Relaxed structures from a DFT study of Si on Se's site in free-standing monolayer 1T-ZrSe2

They can include metastable forms and reference structures, such as a clean host or a free molecule. Learned potentials proposed many of the starting structures, and made any amorphous part.

A slab (Se71SiZr36, charge +2), relaxed in r2SCAN+rVV10:
108
Lattice="22.7573 0 0 -11.3786 19.7084 0 0 0 19" pbc="T T F"
Se 20.658 1.207 7.609
Se 11.408 17.081 7.643
Se 7.525 17.42 7.8
Se 16.934 1.179 7.906
Se 3.723 17.505 7.943
Se 18.852 4.501 7.975
Se 9.491 14.046 7.999
Se 5.68 14.129 8.001
Se 9.49 1.142 8.109
Se 1.848 1.192 8.118
Se 5.73 1.151 8.084
Se 13.225 1.151 8.059
Se 15.151 4.44 8.147
Se 3.973 4.47 8.084
Se -0.008 10.917 8.133
Se 3.812 10.893 8.128
Se 13.315 14.131 8.111
Se -1.921 14.208 8.111
Se 1.866 14.188 8.052
Se -3.799 17.529 8.08
Se -0.036 17.524 8.052
Se -7.573 17.585 8.064
Se 0.112 4.325 8.159
Se 7.69 4.445 8.173
Se 11.409 4.427 8.19
Se 1.939 7.646 8.163
Se -1.902 7.659 8.164
Se 5.753 7.666 8.189
Se 9.534 7.672 8.238
Se 17.063 7.676 8.222
Se -3.811 10.928 8.193
Se 7.622 10.868 8.152
Se 11.416 10.899 8.213
Se 15.177 10.93 8.239
Se -5.708 14.205 8.152
Se 13.293 7.677 8.253
Zr 11.008 19.383 8.709
Zr 20.663 3.362 9.292
Zr 7.442 19.653 9.276
Zr 9.395 16.274 9.395
Zr 5.629 16.377 9.43
Zr 13.242 16.387 9.488
Zr 3.738 19.682 9.517
Zr 3.882 0.037 9.636
Zr 7.627 0.004 9.648
Zr 16.985 3.267 9.644
Zr 3.767 13.123 9.616
Zr 7.567 13.093 9.634
Zr -5.689 16.429 9.633
Zr -1.907 16.418 9.642
Zr 1.866 16.402 9.572
Zr -0.002 19.697 9.637
Zr 5.797 3.313 9.693
Zr 9.516 3.292 9.75
Zr 13.253 3.287 9.72
Zr 2.178 3.535 9.656
Zr 0.002 6.584 9.681
Zr -1.887 9.867 9.727
Zr 1.889 9.863 9.694
Zr 5.72 9.881 9.745
Zr -3.79 13.145 9.718
Zr -0.011 13.139 9.67
Zr 11.383 13.091 9.719
Zr -3.808 6.625 9.777
Zr 7.649 6.581 9.814
Zr 11.415 6.579 9.825
Zr 15.181 6.574 9.809
Zr 3.893 6.685 9.768
Zr 9.508 9.837 9.808
Zr -5.696 9.877 9.803
Zr 13.297 9.851 9.834
Zr -7.577 13.154 9.786
Si 0.847 1.271 10.354
Se 9.518 18.662 10.705
Se 19.085 2.088 10.95
Se 5.743 18.599 10.984
Se -9.704 18.836 11.007
Se -1.88 5.278 11.13
Se 3.82 15.36 11.111
Se 7.573 15.386 11.061
Se 11.327 15.444 11.082
Se 1.931 18.591 11.148
Se 15.22 2.103 11.195
Se 3.918 2.221 11.243
Se 1.905 12.061 11.232
Se 5.678 12.091 11.241
Se 0.014 15.345 11.197
Se -7.666 15.434 11.19
Se -3.807 15.37 11.233
Se -5.703 18.63 11.21
Se -1.888 18.607 11.214
Se 11.42 2.139 11.273
Se 7.629 2.155 11.272
Se 17.104 5.388 11.282
Se 1.917 5.49 11.304
Se 5.724 5.478 11.314
Se -3.75 8.739 11.337
Se 0.016 8.728 11.275
Se 3.796 8.795 11.318
Se -5.668 12.072 11.335
Se -1.878 12.056 11.275
Se 9.461 12.104 11.281
Se 13.257 12.092 11.342
Se 9.512 5.449 11.363
Se 13.306 5.426 11.351
Se 7.591 8.79 11.352
Se 11.392 8.764 11.391
Se 15.2 8.753 11.384

A slab (Se71SiZr36, charge +2), relaxed in r2SCAN+rVV10:
108
Lattice="22.7573 0 0 -11.3786 19.7084 0 0 0 19" pbc="T T F"
Se 18.671 4.551 7.633
Se 20.882 0.977 7.652
Se 0.112 4.422 7.654
Se 1.881 1.104 7.853
Se 17.022 1.108 7.909
Se 3.982 4.481 7.879
Se -1.93 7.699 7.914
Se 2.005 7.721 7.948
Se 11.386 17.304 7.878
Se 7.592 17.396 7.944
Se 5.737 1.126 8.011
Se 15.057 4.447 8.028
Se 16.955 7.732 8.032
Se 0.008 10.969 8.028
Se -7.589 17.461 8.013
Se 3.779 17.501 8.023
Se 9.49 1.13 8.1
Se 13.244 1.132 8.062
Se 7.619 4.424 8.139
Se 5.752 7.69 8.137
Se -3.84 10.958 8.069
Se 3.84 10.95 8.105
Se -5.716 14.208 8.105
Se -1.908 14.235 8.075
Se 1.904 14.228 8.077
Se 5.712 14.191 8.103
Se 9.492 14.165 8.137
Se 13.254 14.183 8.142
Se -3.79 17.516 8.06
Se -0.008 17.527 8.072
Se 11.355 4.423 8.159
Se 9.484 7.687 8.225
Se 13.218 7.699 8.181
Se 7.614 10.933 8.193
Se 11.362 10.937 8.227
Se 15.123 10.949 8.164
Zr 20.712 3.371 8.709
Zr 2.099 3.413 9.154
Zr 11.369 19.469 9.153
Zr 0.053 6.606 9.313
Zr 7.581 19.644 9.308
Zr 17.018 3.343 9.414
Zr 18.889 6.584 9.418
Zr 3.79 0.001 9.464
Zr 15.164 0.008 9.549
Zr 5.765 3.268 9.647
Zr 3.838 6.642 9.633
Zr -1.907 9.857 9.556
Zr 1.883 9.887 9.594
Zr -3.792 13.143 9.65
Zr -0.011 13.145 9.628
Zr 9.442 16.349 9.631
Zr -9.431 16.366 9.649
Zr -5.675 16.429 9.618
Zr -1.893 16.422 9.644
Zr 1.886 16.431 9.625
Zr 5.655 16.418 9.589
Zr -3.79 19.693 9.616
Zr -0.002 19.706 9.644
Zr 9.51 3.284 9.71
Zr 13.272 3.284 9.685
Zr 15.128 6.594 9.68
Zr -5.691 9.857 9.691
Zr 5.699 9.876 9.737
Zr -7.571 13.115 9.717
Zr 3.778 13.148 9.657
Zr 7.572 13.119 9.736
Zr 7.6 6.575 9.778
Zr 11.368 6.574 9.787
Zr 9.487 9.851 9.823
Zr 13.265 9.861 9.79
Zr 11.381 13.123 9.78
Se 19.182 2.268 10.787
Se -1.855 5.245 10.789
Se 1.8 5.341 10.933
Se 9.548 18.764 10.93
Se 3.622 2.237 10.977
Se -0.015 8.631 11.049
Se -9.609 18.739 10.978
Se 5.793 18.691 11.043
Se 15.275 2.206 11.108
Se 17.148 5.427 11.079
Se -3.755 8.66 11.114
Se -5.765 18.659 11.13
Se 7.543 2.164 11.23
Se 11.393 2.169 11.249
Se 5.62 5.447 11.225
Se 3.731 8.733 11.22
Se -1.889 11.994 11.176
Se 1.876 12.02 11.198
Se -3.802 15.34 11.203
Se 0.005 15.328 11.199
Se -7.585 15.381 11.233
Se 3.804 15.361 11.195
Se 7.577 15.397 11.218
Se 11.366 15.403 11.226
Se -1.909 18.618 11.2
Se 1.944 18.634 11.171
Si -1.289 2.932 11.329
Se 9.473 5.446 11.326
Se 13.314 5.454 11.281
Se 15.208 8.735 11.284
Se 7.548 8.759 11.341
Se -5.664 12.043 11.255
Se 5.656 12.064 11.282
Se 9.462 12.077 11.341
Se 13.294 12.067 11.33
Se 11.384 8.755 11.367

A slab (Se71SiZr36, charge +2), relaxed in r2SCAN+rVV10:
108
Lattice="22.7573 0 0 -11.3786 19.7084 0 0 0 19" pbc="T T F"
Se 20.758 1.037 7.593
Se 16.976 1.097 7.845
Se 1.89 1.153 7.791
Se 0.047 4.344 7.793
Se 18.827 4.425 7.773
Se 3.993 4.495 7.835
Se 7.543 17.436 7.847
Se 11.348 17.372 7.773
Se 5.732 1.141 7.948
Se -1.921 7.666 7.916
Se 1.957 7.679 7.948
Se -7.596 17.497 7.915
Se 3.757 17.497 7.944
Se 9.487 1.131 8.028
Se 13.234 1.125 8.004
Se 15.104 4.416 7.988
Se 17.029 7.661 8.017
Se -3.821 10.939 8
Se -0.001 10.946 7.972
Se 3.827 10.936 8.028
Se -5.712 14.213 8
Se -1.91 14.226 7.995
Se 1.89 14.218 7.996
Se 5.695 14.183 8.005
Se 9.48 14.158 7.991
Se 13.253 14.201 8.017
Se -3.795 17.519 7.972
Se -0.016 17.52 7.995
Se 7.633 4.423 8.069
Se 11.377 4.412 8.091
Se 5.75 7.682 8.069
Se 9.501 7.675 8.14
Se 13.258 7.665 8.112
Se 7.613 10.932 8.091
Se 11.372 10.934 8.111
Se 15.141 10.932 8.06
Zr 20.755 3.292 9.043
Zr 11.333 19.613 9.038
Zr 2.156 3.435 9.156
Zr 7.553 19.693 9.252
Zr 3.793 0.003 9.406
Zr 16.985 3.293 9.4
Zr 0.006 6.569 9.406
Zr 9.449 16.357 9.405
Zr -3.797 6.582 9.514
Zr -1.894 9.849 9.519
Zr 1.884 9.866 9.533
Zr -9.476 16.41 9.513
Zr -5.694 16.426 9.517
Zr 1.879 16.412 9.55
Zr 5.659 16.416 9.495
Zr -3.789 19.687 9.533
Zr 3.77 19.683 9.494
Zr 5.79 3.274 9.594
Zr 9.513 3.283 9.643
Zr 13.256 3.267 9.634
Zr 3.84 6.66 9.596
Zr -5.69 9.857 9.592
Zr 5.707 9.882 9.643
Zr -7.585 13.134 9.593
Zr -3.797 13.136 9.564
Zr -0.012 13.136 9.559
Zr 3.775 13.14 9.571
Zr 7.566 13.134 9.634
Zr -1.905 16.411 9.559
Zr -0.008 19.688 9.568
Zr 7.611 6.581 9.703
Zr 11.386 6.573 9.714
Zr 15.165 6.585 9.653
Zr 9.489 9.854 9.711
Zr 13.271 9.854 9.68
Zr 11.384 13.127 9.652
Se 19.123 2.147 10.942
Se 3.664 2.227 10.946
Se -1.847 5.251 10.874
Se 1.863 5.343 10.946
Se -9.653 18.77 10.872
Se 9.525 18.765 10.938
Se 5.766 18.659 10.982
Se 15.254 2.169 11.077
Se 17.131 5.38 11.072
Se -3.759 8.696 11.105
Se -0.01 8.671 11.051
Se -1.903 12.01 11.111
Se 1.877 12.024 11.123
Se -3.826 15.34 11.111
Se -0.011 15.322 11.122
Se -7.624 15.39 11.105
Se 3.802 15.35 11.108
Se 7.607 15.409 11.079
Se 11.332 15.428 11.074
Se -5.771 18.648 11.051
Se -1.923 18.606 11.123
Se 1.919 18.61 11.107
Se 7.562 2.155 11.166
Se 11.39 2.156 11.188
Se 13.312 5.443 11.221
Se 5.655 5.455 11.167
Se 3.751 8.756 11.166
Se 7.566 8.776 11.25
Se 15.209 8.751 11.206
Se -5.685 12.046 11.151
Se 5.666 12.069 11.188
Se 9.474 12.092 11.221
Se 13.287 12.079 11.206
Se 9.486 5.448 11.25
Se 11.394 8.769 11.268
Si 21.403 1.398 11.407

A slab (Se71SiZr36, charge +2, net moment 2 μB), relaxed in r2SCAN+rVV10:
108
Lattice="22.7573 0 0 -11.3786 19.7084 0 0 0 19" pbc="T T F"
Se 20.814 1.066 7.703
Se 1.883 1.142 7.804
Se 16.993 1.121 7.847
Se 0.036 4.345 7.8
Se 3.991 4.495 7.842
Se 18.816 4.46 7.767
Se 11.372 17.349 7.778
Se 5.735 1.142 7.949
Se -1.928 7.676 7.915
Se 7.572 17.439 7.855
Se -7.595 17.486 7.921
Se 3.766 17.501 7.938
Se 9.486 1.138 8.021
Se 13.236 1.136 7.997
Se 15.077 4.439 7.982
Se 1.961 7.684 7.95
Se 17.016 7.675 8.028
Se -3.824 10.942 8.001
Se 0.003 10.949 7.972
Se 3.834 10.933 8.029
Se 9.486 14.125 7.995
Se -5.713 14.211 8.003
Se -1.906 14.227 7.989
Se 1.896 14.217 7.985
Se 5.706 14.179 8.007
Se 13.256 14.186 8.036
Se -3.794 17.52 7.97
Se -0.015 17.524 7.981
Se 7.63 4.426 8.071
Se 11.369 4.425 8.101
Se 5.75 7.684 8.075
Se 13.25 7.673 8.129
Se 7.618 10.922 8.111
Se 11.371 10.927 8.135
Se 15.131 10.928 8.079
Se 9.502 7.679 8.159
Zr 20.715 3.375 9.055
Zr 11.384 19.539 9.064
Zr 2.162 3.439 9.168
Zr 7.494 19.657 9.25
Zr 3.813 0 9.408
Zr 16.929 3.333 9.388
Zr 0.009 6.588 9.403
Zr 9.454 16.282 9.402
Zr -3.814 6.622 9.526
Zr -1.888 9.861 9.517
Zr 1.888 9.871 9.537
Zr -9.447 16.38 9.535
Zr -5.679 16.43 9.519
Zr 1.876 16.412 9.533
Zr 5.647 16.398 9.496
Zr -3.782 19.695 9.532
Zr 3.747 19.686 9.489
Zr 5.796 3.281 9.6
Zr 13.237 3.273 9.639
Zr 3.842 6.665 9.602
Zr -5.689 9.873 9.6
Zr -7.57 13.132 9.604
Zr -3.788 13.143 9.563
Zr -0.01 13.141 9.556
Zr 3.77 13.136 9.569
Zr -1.9 16.416 9.553
Zr -0.014 19.692 9.559
Zr 9.513 3.287 9.653
Zr 7.605 6.582 9.714
Zr 11.373 6.576 9.737
Zr 15.145 6.608 9.677
Zr 9.483 9.848 9.743
Zr 5.705 9.882 9.662
Zr 13.268 9.852 9.713
Zr 7.556 13.114 9.652
Zr 11.397 13.099 9.688
Se -1.855 5.281 10.889
Se 1.856 5.346 10.95
Se -9.628 18.748 10.897
Se 19.098 2.138 10.977
Se 3.663 2.221 10.951
Se 5.746 18.65 10.984
Se 9.5 18.759 10.983
Se 15.247 2.171 11.073
Se 17.126 5.381 11.077
Se -3.76 8.712 11.12
Se -0.013 8.677 11.057
Se -1.898 12.017 11.114
Se 1.876 12.03 11.125
Se -3.816 15.343 11.114
Se -0.006 15.327 11.116
Se -7.608 15.38 11.125
Se 3.797 15.355 11.109
Se 7.605 15.407 11.085
Se 11.328 15.426 11.089
Se -5.764 18.644 11.058
Se -1.918 18.605 11.119
Se 1.919 18.609 11.103
Si 21.35 1.38 11.229
Se 7.558 2.148 11.172
Se 11.388 2.146 11.196
Se 13.308 5.44 11.235
Se 5.649 5.451 11.176
Se 3.741 8.755 11.177
Se 15.213 8.756 11.233
Se -5.674 12.052 11.162
Se 5.654 12.074 11.207
Se 9.469 12.088 11.246
Se 13.295 12.079 11.238
Se 9.478 5.442 11.269
Se 7.557 8.769 11.274
Se 11.39 8.763 11.297

A slab (Se71SiZr36, net moment 2 μB), relaxed in r2SCAN+rVV10:
108
Lattice="22.7573 0 0 -11.3786 19.7084 0 0 0 19" pbc="T T F"
Se 1.909 1.05 7.836
Se -0.03 4.403 7.837
Se 3.903 4.437 7.84
Se 5.715 1.09 7.92
Se 20.823 1.072 7.888
Se 18.903 4.401 7.939
Se 1.908 7.684 7.921
Se 9.494 1.099 7.975
Se 13.269 1.101 7.99
Se 17.046 1.092 7.969
Se 7.63 4.396 7.957
Se 11.391 4.393 8.002
Se 15.158 4.393 8.005
Se -1.928 7.671 7.96
Se 5.72 7.69 7.959
Se 9.507 7.682 8.001
Se 13.284 7.677 8.029
Se 17.063 7.666 8.018
Se -3.81 10.946 8.005
Se -0.007 10.953 7.973
Se 3.805 10.956 7.977
Se 7.603 10.955 8.006
Se 11.392 10.958 8.034
Se 15.169 10.95 8.034
Se -5.7 14.22 8.008
Se -1.905 14.227 7.992
Se 1.896 14.229 7.987
Se 5.694 14.227 7.995
Se 9.489 14.223 8.014
Se 13.272 14.235 8.026
Se -7.593 17.487 7.966
Se -3.792 17.508 7.975
Se -0.003 17.518 7.987
Se 3.787 17.513 7.985
Se 7.577 17.502 7.975
Se 11.371 17.468 7.952
Zr 1.942 3.308 9.254
Zr 22.747 0.013 9.411
Zr 20.841 3.273 9.397
Zr 3.806 0.01 9.469
Zr 7.592 0.004 9.521
Zr 15.163 -0.002 9.546
Zr 5.687 3.286 9.48
Zr 9.481 3.289 9.547
Zr 17.074 3.27 9.548
Zr 0.014 6.573 9.462
Zr 3.802 6.569 9.485
Zr 7.595 6.571 9.532
Zr -1.894 9.85 9.54
Zr 1.902 9.854 9.52
Zr 0 13.137 9.549
Zr -5.69 16.429 9.544
Zr -1.897 16.422 9.549
Zr 1.893 16.421 9.548
Zr 7.569 19.702 9.53
Zr 11.378 0.002 9.554
Zr 13.278 3.284 9.568
Zr -3.787 6.561 9.564
Zr 11.384 6.57 9.578
Zr 15.173 6.563 9.589
Zr 5.696 9.855 9.551
Zr 9.484 9.858 9.583
Zr 13.274 9.857 9.608
Zr 17.067 9.851 9.593
Zr -7.59 13.144 9.596
Zr -3.794 13.139 9.569
Zr 3.795 13.136 9.556
Zr 7.592 13.149 9.574
Zr 11.373 13.149 9.598
Zr -9.486 16.439 9.573
Zr 5.685 16.419 9.551
Zr 9.477 16.451 9.559
Si 0.076 2.249 10.957
Se 3.751 2.213 10.985
Se -1.839 5.404 11.045
Se 1.888 5.41 10.982
Se 7.564 2.194 11.08
Se 11.37 2.187 11.12
Se 15.174 2.18 11.119
Se 18.992 2.188 11.061
Se 5.674 5.464 11.062
Se 9.47 5.473 11.121
Se 13.275 5.467 11.146
Se 17.088 5.458 11.129
Se -3.768 8.74 11.129
Se 0.013 8.723 11.071
Se 3.784 8.732 11.082
Se 7.579 8.749 11.122
Se -5.681 12.047 11.149
Se -1.89 12.031 11.117
Se 1.893 12.026 11.106
Se 5.682 12.036 11.123
Se -3.797 15.338 11.118
Se -0.004 15.325 11.114
Se 3.787 15.327 11.117
Se 7.578 15.339 11.125
Se -7.586 15.359 11.134
Se 11.376 15.36 11.138
Se -5.709 18.641 11.075
Se -1.911 18.618 11.106
Se 1.892 18.609 11.115
Se 5.69 18.616 11.107
Se -9.51 18.703 11.054
Se 9.495 18.65 11.068
Se 11.374 8.756 11.155
Se 15.181 8.754 11.16
Se 9.476 12.05 11.152
Se 13.277 12.055 11.164

A slab (Se71SiZr36), relaxed in r2SCAN+rVV10:
108
Lattice="22.7573 0 0 -11.3786 19.7084 0 0 0 19" pbc="T T F"
Se 20.716 1.123 7.701
Se 11.333 17.414 7.714
Se 2.048 1.251 7.821
Se 18.865 4.451 7.815
Se -7.517 17.535 7.82
Se 17.023 7.686 7.916
Se 15.143 10.913 7.926
Se -3.767 10.96 7.942
Se 9.431 14.056 7.884
Se 13.257 14.139 7.862
Se -5.647 14.226 7.888
Se 17.044 1.112 7.993
Se 5.753 1.152 8.018
Se 0.075 4.426 7.979
Se 15.075 4.41 7.966
Se -1.86 7.696 7.959
Se 13.193 7.664 8.002
Se 11.314 10.902 8.015
Se 0.058 10.962 8.048
Se -1.834 14.249 8.001
Se -3.72 17.555 7.975
Se 9.517 1.124 8.081
Se 13.298 1.094 8.08
Se 11.335 4.376 8.092
Se 9.419 7.643 8.124
Se 1.935 7.661 8.116
Se 3.812 10.94 8.138
Se 7.549 10.916 8.127
Se 5.7 14.228 8.103
Se 1.943 14.256 8.084
Se 0.061 17.544 8.068
Se 3.835 17.542 8.089
Se 7.619 17.591 8.05
Se 3.736 4.355 8.187
Se 7.553 4.382 8.153
Se 5.649 7.635 8.18
Zr 0.074 0.051 8.98
Zr 9.515 16.17 9.234
Zr -1.93 3.345 9.269
Zr -9.459 16.454 9.305
Zr -7.568 13.162 9.421
Zr -5.664 16.418 9.439
Zr 19.013 0.142 9.527
Zr 17.059 3.331 9.454
Zr -3.806 6.603 9.455
Zr 15.169 6.576 9.516
Zr 13.287 9.821 9.543
Zr -5.693 9.878 9.481
Zr -1.896 9.853 9.536
Zr -3.772 13.141 9.507
Zr 11.448 13.066 9.538
Zr -7.563 19.69 9.471
Zr 7.586 0.01 9.6
Zr 13.261 3.306 9.627
Zr -0.021 6.557 9.607
Zr 11.355 6.562 9.645
Zr 0.01 13.143 9.615
Zr -1.874 16.436 9.575
Zr 5.738 16.464 9.629
Zr 11.386 0.015 9.654
Zr 15.185 0.038 9.663
Zr 1.704 3.134 9.739
Zr 5.604 3.267 9.7
Zr 9.448 3.279 9.692
Zr 7.557 6.537 9.732
Zr 1.887 9.84 9.675
Zr 5.653 9.796 9.728
Zr 9.467 9.833 9.681
Zr 3.789 13.15 9.669
Zr 7.535 13.071 9.685
Zr 1.928 16.44 9.657
Zr 3.732 6.494 9.753
Se -9.536 18.578 10.829
Se 11.368 15.411 10.929
Si -0.249 1.861 10.979
Se 18.968 2.361 11.015
Se -1.978 5.43 11.014
Se -5.703 12.063 11.035
Se -7.615 15.348 10.953
Se 15.228 2.254 11.145
Se 17.066 5.525 11.05
Se -3.819 8.762 11.058
Se 15.187 8.79 11.087
Se -1.925 12.052 11.117
Se 13.318 12.084 11.078
Se -3.822 15.332 11.069
Se 7.754 15.399 11.081
Se -5.721 18.561 11.063
Se 5.831 18.685 11.15
Se 3.734 2.042 11.174
Se 7.574 2.14 11.226
Se 11.4 2.195 11.219
Se 1.767 5.41 11.232
Se 13.307 5.505 11.162
Se -0.062 8.761 11.17
Se 11.42 8.773 11.186
Se 1.884 12.064 11.217
Se 9.538 12.069 11.171
Se 0.003 15.342 11.175
Se 3.852 15.368 11.213
Se -1.895 18.596 11.172
Se 1.938 18.638 11.218
Se 9.9 19.547 11.174
Se 5.654 5.43 11.299
Se 9.493 5.471 11.258
Se 3.755 8.756 11.286
Se 7.588 8.757 11.277
Se 5.695 12.068 11.264

A slab (Se71SiZr36, net moment 2 μB), relaxed in r2SCAN+rVV10:
108
Lattice="22.7573 0 0 -11.3786 19.7084 0 0 0 19" pbc="T T F"
Se 4.029 4.517 7.81
Se 11.376 17.237 7.806
Se 20.77 1.026 7.863
Se 18.966 4.377 7.937
Se 0.018 4.486 7.869
Se 1.944 7.724 7.929
Se 7.556 17.445 7.932
Se 5.619 1.088 8.007
Se 9.468 1.112 8.007
Se 13.258 1.109 8.012
Se 17.017 1.107 7.964
Se 7.667 4.408 8.008
Se 11.416 4.381 8.044
Se 15.2 4.377 8.044
Se 17.083 7.639 8.043
Se -1.933 7.699 7.961
Se 5.788 7.714 7.958
Se 9.538 7.66 8.038
Se 7.635 10.921 7.99
Se 11.409 10.902 8.038
Se 15.188 10.915 8.042
Se -3.815 10.956 8.008
Se -0.017 10.974 7.959
Se 3.826 10.965 7.963
Se 9.487 14.123 7.959
Se 13.29 14.148 8.007
Se -5.712 14.237 8.005
Se -1.923 14.245 7.985
Se 1.88 14.243 7.966
Se 5.692 14.197 7.964
Se -3.822 17.535 7.988
Se -0.023 17.536 7.987
Se 3.762 17.519 7.963
Se -7.616 17.583 8.007
Se 13.309 7.644 8.059
Se 1.67 1.225 8.256
Zr 2.1 3.716 9.325
Zr 11.102 19.315 9.31
Zr 20.845 3.294 9.382
Zr 7.573 0.024 9.547
Zr 5.7 3.313 9.529
Zr 0.006 6.664 9.456
Zr 3.907 6.745 9.509
Zr 1.895 9.914 9.497
Zr 3.774 13.148 9.527
Zr -0.017 13.166 9.538
Zr 9.386 16.236 9.511
Zr -5.717 16.422 9.546
Zr -1.929 16.441 9.548
Zr 1.863 16.423 9.541
Zr 5.636 16.393 9.501
Zr 13.254 16.401 9.529
Zr 7.505 19.654 9.458
Zr 11.366 0.003 9.573
Zr 9.474 3.29 9.601
Zr 13.267 3.279 9.611
Zr 17.067 3.26 9.591
Zr -3.773 6.582 9.59
Zr 7.642 6.579 9.598
Zr 11.413 6.561 9.624
Zr 15.204 6.55 9.631
Zr 9.512 9.836 9.62
Zr 13.3 9.828 9.624
Zr -5.689 9.863 9.608
Zr -1.898 9.884 9.551
Zr 5.727 9.899 9.56
Zr -3.803 13.146 9.57
Zr 7.565 13.083 9.561
Zr 11.398 13.084 9.598
Zr 15.162 13.144 9.6
Zr 3.765 19.693 9.556
Zr 3.783 0.004 9.662
Si 0.533 1.876 10.34
Se 19.085 2.159 11.037
Se -1.81 5.385 11.036
Se 7.569 2.193 11.131
Se 15.212 2.16 11.15
Se 3.769 2.317 11.074
Se 5.685 5.517 11.099
Se 1.92 5.589 11.063
Se -3.747 8.739 11.147
Se 0.017 8.781 11.083
Se 3.788 8.813 11.115
Se -1.898 12.061 11.122
Se 1.882 12.06 11.1
Se 5.66 12.059 11.134
Se -7.597 15.341 11.13
Se -0.023 15.34 11.114
Se 3.77 15.33 11.102
Se 7.536 15.304 11.117
Se 11.339 15.311 11.099
Se -3.82 15.354 11.121
Se 9.398 18.538 11.059
Se -9.606 18.573 11.07
Se -5.721 18.631 11.15
Se -1.933 18.622 11.123
Se 1.879 18.604 11.126
Se 5.679 18.586 11.087
Se 11.389 2.175 11.163
Se 17.124 5.442 11.161
Se 9.491 5.471 11.18
Se 13.3 5.454 11.192
Se 11.398 8.747 11.194
Se 15.202 8.747 11.191
Se 7.582 8.775 11.157
Se -5.671 12.041 11.161
Se 9.467 12.037 11.158
Se 13.282 12.037 11.179

A slab (Se71SiZr36, net moment 2 μB), relaxed in r2SCAN+rVV10:
108
Lattice="22.7573 0 0 -11.3786 19.7084 0 0 0 19" pbc="T T F"
Se 20.847 0.879 7.655
Se 18.609 4.61 7.653
Se 16.946 1.081 7.825
Se 7.585 17.374 7.917
Se 13.185 1.128 8
Se 15.02 4.472 7.977
Se 5.704 14.175 8.049
Se 11.42 17.386 7.98
Se -0.05 17.514 8.047
Se 3.744 17.47 7.956
Se 5.692 1.131 8.143
Se 9.446 1.126 8.108
Se 0.053 4.281 8.132
Se 7.624 4.431 8.136
Se 11.334 4.443 8.107
Se 3.952 4.486 8.052
Se -1.836 7.639 8.061
Se 1.955 7.668 8.065
Se 5.791 7.723 8.129
Se 17.008 7.745 8.089
Se -3.816 10.948 8.131
Se 0.002 10.939 8.07
Se 3.829 10.94 8.082
Se 7.637 10.962 8.143
Se -1.927 14.226 8.103
Se 1.877 14.205 8.052
Se 9.52 14.2 8.127
Se -7.591 17.524 8.15
Se -3.82 17.527 8.118
Se 1.9 1.218 8.174
Se 9.517 7.709 8.179
Se 13.257 7.719 8.168
Se 11.403 10.968 8.201
Se 15.167 10.967 8.199
Se -5.71 14.231 8.174
Se 13.285 14.234 8.193
Zr 20.369 3.127 8.788
Zr 11.346 19.509 9.33
Zr 7.456 19.61 9.313
Zr 16.872 3.286 9.412
Zr 18.917 6.556 9.484
Zr 5.63 16.389 9.532
Zr 3.716 19.684 9.462
Zr 13.214 3.292 9.62
Zr 0.083 6.624 9.632
Zr -1.893 9.848 9.633
Zr 1.923 9.886 9.633
Zr -0.01 13.133 9.639
Zr 3.78 13.143 9.628
Zr 1.858 16.412 9.585
Zr 9.422 16.362 9.644
Zr -0.027 19.698 9.619
Zr 3.813 0.001 9.684
Zr 5.848 3.319 9.728
Zr 9.521 3.297 9.709
Zr 2.272 3.412 9.667
Zr 15.13 6.595 9.691
Zr 3.886 6.652 9.666
Zr 5.717 9.88 9.709
Zr -3.785 13.138 9.705
Zr 7.578 13.118 9.695
Zr -5.67 16.429 9.713
Zr -1.903 16.418 9.668
Zr -3.784 19.706 9.686
Zr 7.636 6.616 9.756
Zr 11.38 6.597 9.755
Zr -5.672 9.85 9.757
Zr 9.509 9.877 9.772
Zr 13.282 9.872 9.786
Zr -7.566 13.121 9.772
Zr 11.388 13.142 9.774
Zr -9.437 16.383 9.76
Si -0.348 3.367 10.365
Se 18.993 2.188 10.761
Se -1.812 5.161 11.012
Se 5.693 18.657 11.017
Se 9.45 18.753 10.978
Se 15.197 2.153 11.084
Se 17.125 5.383 11.08
Se 1.921 18.616 11.129
Se -9.633 18.717 11.144
Se 11.403 2.162 11.237
Se 2.003 5.578 11.236
Se -3.747 8.636 11.189
Se 0.013 8.736 11.208
Se -1.874 12.009 11.228
Se 1.897 12.048 11.209
Se 5.671 12.094 11.249
Se 0.016 15.324 11.207
Se 3.788 15.357 11.163
Se 7.539 15.398 11.198
Se -1.883 18.613 11.233
Se 3.841 2.202 11.305
Se 7.621 2.18 11.301
Se 13.303 5.437 11.257
Se 5.727 5.508 11.279
Se 9.51 5.469 11.307
Se 15.197 8.723 11.315
Se 3.797 8.811 11.253
Se 7.586 8.794 11.319
Se 11.388 8.766 11.347
Se -5.661 12.045 11.315
Se 9.459 12.085 11.317
Se 13.282 12.064 11.347
Se -3.778 15.334 11.273
Se -7.582 15.367 11.324
Se 11.328 15.388 11.271
Se -5.703 18.638 11.268
